First-principles data

According to ωB97M-V/SMD//B3LYP-D4 with no outer waters, the aqueous conversion of [WO(C6H4O2)2(OH)]⁻ (distorted octahedral, singlet, ligand bound by 4 phenolic O) to [WO2(C6H4O2)(C6H6O2)(OH)]⁻ (octahedral, singlet, ligand bound by 2 phenolic O and 1 phenolic OH, protonated at coordinated phenolic O and phenolic O) (balanced by liquid water; ligand, in any protonation state: catecholate) (remark: not checked against measurements) has a Gibbs energy change under standard-state conditions at 25 °C of 15.9 kJ/mol.
According to r²SCAN+rVV10, Ag-doped polar orthorhombic HfO2 (Pca2₁) with Ag on 6.25% of cation sites and charge-compensating vacancies on 4.69% of O sites (stress-free, one quasi-random Hf30Ag2O61 cell) has a V per cation of 33.32 Å³ and an average anion off-centring along the polar direction, relative to the fluorite sites of 0.239 Å.
According to PBEsol on HSE06 geometries, a Ge–C defect pair (Ge_{Al}–C_{Al}) in sapphire (aluminium oxide) (charge -1, spin 1/2, about C3 symmetry, nucleus: Al with 6 O at 1.84 to 1.98 Å, 3.1 Å from the atom with the most spin, mean of 3 alike) (remark: this charge is never the stable one; the isotropic part lacks core polarization) has an isotropic component of the aluminum-27 hyperfine interaction of 6.84 MHz and a ²⁷Al anisotropic hyperfine constant b (A∥ = a + 2b) of 0.70 MHz.
At the RPBE//r²SCAN+rVV10 level, the etch step (*N)SiF3 + FNO(g) → *N(NO) + SiF4(g) (FNO breaking the last Si-N back bond; once the site has reacted with 2 HF) on β-Si3N4(0001) with 6.0 NH2 and 6.0 NH per nm² (1.50 nm² cell) (remark: r2SCAN+rVV10 missed its lab check on barriers; a lower path may exist) shows a reaction barrier measured from the adsorbed initial state of 0.94 eV, a ΔE‡ measured from the separated reactants of 0.85 eV and a backward barrier from the surface-bound products of 1.93 eV.
At the DFT-r2SCAN level, hcp Ru (11-23)[1-100] symmetric tilt grain boundary containing Sn (substituting for Ru 1.7 Å from the boundary plane, one solute atom per 0.83 nm²) (remark: this method missed its lab check) shows an E_seg vs. substitutional solute in bulk Ru (E_seg < 0: segregation favored) of -0.67 eV.
At the rev-vdW-DF2 level, an ordered monolayer of the phosphonic acid C4H11O3P (R-PO(OH)2 → RPO3* + H2, R = butyl) on unmodified platinum (111) (4.28 molecules per nm², 2 per cell) (remark: this kind of calculation missed its lab check; such changes were mostly too negative) shows a work function shift relative to the uncoated surface of -1.61 eV.
At the r²SCAN+rVV10 level, (Zn, W):Hf0.5Zr0.5O2, antipolar orthorhombic Pbca, Zn/(all cations) = 6.25%, W/(all cations) = 6.25% (stress-free, one quasi-random Hf14Zr14Zn2W2O64 cell) shows a Bader charge of Zn (average) of 1.42 e, a Bader charge of Hf (average) of 2.73 e, a Bader charge of Zr (average) of 2.69 e, a Bader charge of W (average) of 3.14 e and a Bader charge of O (average) of -1.33 e.
At the transition-state theory on r²SCAN+rVV10 level, an isolated Zr adatom at the B-type step (triangular microfacet) on Cu(111) (remark: this method missed its lab check on barriers; the adatom is metastable, as it's lower once it enters or rearranges the surface; the prefactor is assumed, and may be tenfold off; only a scale, as the barrier is under 3 kT) shows a step-down rate per path via exchange with a step-edge atom at 100 °C of 1.5e+11 s⁻¹, a step-down rate per path via exchange with a step-edge atom at 250 °C of 3.1e+11 s⁻¹ and a step-down rate per path via exchange with a step-edge atom at 400 °C of 4.7e+11 s⁻¹.
At the DFT-r2SCAN level, a Ga atom (bonded to 5 O; 3.72 Å from the defect) at an O vacancy holding two H (charge 0; as two H on metals; the missing O was bonded to 3 Ga; nearest metals Ga at 1.9 Å, Ga at 1.9 Å, Ga at 2.1 Å, Ga at 3.1 Å and Ga at 3.6 Å) in amorphous In-Ga oxide (In:Ga = 1:5) (remark: such values missed their lab check; a learned potential made the glass; the sign means little, as η is near 1) shows a ⁷¹Ga NMR quadrupolar coupling parameter C_Q of 9.4 MHz and an asymmetry parameter η of the electric field gradient tensor of 0.90.
At the DFT-HSE06 level, a Mg–Mg defect pair (Mg_{Si}–Mg_{Si}) in 4H-carborundum (P6_3mc, #186) (4H polytype, charge +1, spin 5/2, on the hexagonal site of Si and the quasi-cubic site of Si, about Cs symmetry, nucleus: C with 3 Si at 1.85 Å and 1 Mg at 2.11 Å, 3.24 Å from the atom with the most spin) shows a smallest-magnitude principal value of the ¹³C hyperfine tensor of 0.53 MHz, an intermediate-magnitude principal value of the ¹³C hyperfine tensor of 0.90 MHz, a largest-magnitude principal value of the ¹³C hyperfine tensor of 22.5 MHz and a part of the ¹³C hyperfine constant a_iso due to core-electron spin polarization of -8.91 MHz.
According to rev-vdW-DF2, CCHCC adsorbed on Al/Ir-terminated IrAl(110) precovered with 15.6 Al per nm² (1.02 nm² cell) (remark: an adsorbed state may be short-lived) has a minimum bond length from adsorbed-species carbon to surface aluminum of 2.05 Å, a longest C-C bond length in the adsorbate of 1.52 Å and a r(C–H) within the adsorbate of 1.09 Å.
At the r²SCAN+rVV10 level, a short-circuited TiN(111)/Hf0.5Zr0.5O2(001)/TiN(111) capacitor with a polar Pca2_1 film and Ti-terminated electrodes (8 cation planes thick, ordered alloy, rock-salt TiN strained to fit the film, abrupt single-domain model, polarization counted from cubic fluorite, with Pt in place of the metal of the electrode's first plane at its top interface, polarized away from the top interface, planes counted from the interface that the polarization points away from) (remark: not checked against measurements; an electrode reconstructed; the film became distorted at an interface) shows an out-of-plane component of the cation–anion relative polar displacement for cation layer 2 of 0.12 Å, an out-of-plane component of the cation–anion relative polar displacement for cation layer 3 of 0.17 Å, an out-of-plane component of the cation–anion relative polar displacement for cation layer 4 of 0.17 Å, an out-of-plane component of the cation–anion relative polar displacement for cation layer 5 of 0.17 Å, an out-of-plane component of the cation–anion relative polar displacement for cation layer 6 of 0.17 Å and an out-of-plane component of the cation–anion relative polar displacement for cation layer 7 of 0.10 Å.
According to PBEsol ΔSCF on r²SCAN+rVV10 geometries, a Cr atom (in C5CrO5; bonded to 5 C, and to O of the surface) of the adsorbed product of the step Cr(CO)6 → Cr(CO)5* + CO on hydroxylated monoclinic HfO2(-111) surface (2.3 terminal OH/nm², 2.3 bridging OH/nm²) (coverage 0.76 per nm²) (remark: its lab check passed, but had no case like this; its calibration, in a metal, may not carry over; the product may have lower forms; less sure for a transition metal in a compound) has a Cr 2p3/2 binding energy (referenced to the vacuum level of the adsorbate-free surface, calibrated to one measured line) of 580.31 eV.
At the HISS level, an S vacancy with added H near the interface of amorphous HfO2 on monolayer WS2 (1.5 Å into the monolayer WS2 from interface 1) (remark: one site in one model; the passivant doesn't stay bonded at the defect; its depth differs with its charge; the same calculation in HSE06 missed its lab check) shows a trap level E_t(+1/0) measured from E_V of the WS2 monolayer of 1.31 eV and a trap level E_t(0/-1) measured from E_V of the WS2 monolayer of 2.01 eV.
According to LAK on r²SCAN geometries, an O atom (bonded to 3 Ga at 1.84 to 1.91 Å) in amorphous Ga-Zn oxide (Ga:Zn = 1:1) (defect-free, quenched sample 3) (remark: such values missed their lab check; a learned potential made the glass) has a nuclear quadrupole coupling constant C_Q of ¹⁷O of 5.13 MHz.
At the HISS level, a Ga dangling bond with three N back-bonds plus an added H atom near the interface between SiO2 and the polar faces of GaN (0.6 Å into the GaN from interface 1, the Ga face, (0001), of GaN against SiO2) (remark: one site in one model; a lower structure may be missing; not checked against measurements) shows a binding energy relative to an isolated H atom with the Fermi level at midgap of GaN (positive = bound) of 2.04 eV and an energy cost of removing the bound H as a free atom with E_F at the conduction band edge of GaN of 3.42 eV.